Simulation summary

PtMg₂ in Fm-3m by revPBE -> volume per atom 21.1 Å³ per atom